Computed values

When Ca2LaIn9 (space group I4/mmm, No. 139) (I4/mmm ordering, 56% unlike pairs) is calculated with MACE-MPA-0 (machine-learned potential), the total energy with respect to the P4/mmm-ordered phase is 6.102 meV atom⁻¹. When YHfPt6 (space group Amm2, No. 38) is calculated with BEEF-vdW (remark: doubtful: it includes the strain energy of another functional's geometry), the total energy with respect to the P4/mmm-ordered phase is 3.573 meV atom⁻¹. We ran SG4 on Zr3RuZn2 (space group I4/mmm, No. 139) (I4/mmm ordering, 67% unlike pairs) (remark: doubtful: it includes the strain energy of another functional's geometry) and found that its total energy with respect to the P4/mmm-ordered phase is 49.89 meV atom⁻¹. We ran DFT-LDA on CaYSe2 (space group Fd-3m, No. 227) (remark: doubtful: it includes the strain energy of another functional's geometry) and found that its total energy with respect to the P4/mmm-ordered phase is -0.660 meV atom⁻¹. We ran MS-B86bl on NbPt6Zn (space group Amm2) (remark: doubtful: it includes the strain energy of another functional's geometry) and found that its total energy with respect to the P4/mmm-ordered phase is 4.260 meV atom⁻¹. When Sc3HfAg4 (space group I4/mmm, No. 139) (I4/mmm ordering, 50% unlike pairs) is calculated with AM05 (remark: doubtful: it includes the strain energy of another functional's geometry), the total energy with respect to the P4/mmm-ordered phase is 6.754 meV atom⁻¹. When Ti2RuNi2Si5 (space group I4mm) (I4mm order with 56% unlike pairs) is calculated with SevenNet-l3i5 (machine-learned potential) (remark: doubtful: it relaxed to a cell whose proportions differ from the given one's by over 8%), the total energy with respect to the P4/mmm-ordered phase is 39.88 meV atom⁻¹. When CaSnS2 (space group R-3m) is calculated with PET-OMat-S+D3(BJ) (machine-learned potential), the total energy with respect to the P4/mmm-ordered phase is 34.76 meV atom⁻¹. We ran r2SCAN meta-GGA on TiAu4Zn3 (space group I4/mmm) (remark: doubtful: it includes the strain energy of another functional's geometry) and found that its total energy with respect to the P4/mmm-ordered phase is 16.35 meV atom⁻¹. We ran r2SCAN meta-GGA on AgGa6Sn (space group Amm2, No. 38) (remark: doubtful: it includes the strain energy of another functional's geometry) and found that its total energy with respect to the P4/mmm-ordered phase is 1.346 meV atom⁻¹. We ran vdW-DF-C09 on ordered Cd0.5Hg0.5Se (space group R-3m, No. 166) (remark: doubtful: it includes the strain energy of another functional's geometry) and found that its total energy with respect to the P4/mmm-ordered phase is 10.37 meV atom⁻¹. We ran r2SCAN meta-GGA on FrCsPtH2 (space group I4mm, No. 107) and found that its total energy with respect to the P4/mmm-ordered phase is -0.168 meV atom⁻¹. When TaPt6Pb (space group Cmmm) (Cmmm order) is calculated with BEEF-vdW (remark: doubtful: it includes the strain energy of another functional's geometry), the total energy with respect to the P4/mmm-ordered phase is 54.37 meV atom⁻¹. We ran vdW-DF-cx on SrLa3Mg4 (space group Cmmm, No. 65) (remark: doubtful: it includes the strain energy of another functional's geometry) and found that its total energy with respect to the P4/mmm-ordered phase is -8.120 meV atom⁻¹. When Co3GaAl2 (space group I4/mmm, No. 139) (I4/mmm ordering, 56% unlike pairs) is calculated with SCAN (remark: doubtful: it includes the strain energy of another functional's geometry), the total energy with respect to the P4/mmm-ordered phase is -2.119 meV atom⁻¹. We ran revTPSS on Ca3PbSe4 (space group I4/mmm) (remark: doubtful: it includes the strain energy of another functional's geometry) and found that its total energy with respect to the P4/mmm-ordered phase is -0.316 meV atom⁻¹.